DFT results

splitting of surface-bound CH3CH(CH3)OH into surface-bound CH3CH(CH3)O and one hydrogen adatom on ruthenium (0001) precovered with methylcyclopentadienyl at an areal density of 1.9 nm⁻², in-plane cell area 1.59 nm² by rev-vdW-DF2 (remark: this method missed its lab check on clean surfaces' barriers; the clean surface's cell may differ in width) → ETS(covered) − ETS(clean), both relative to the gas phase 0.01 eV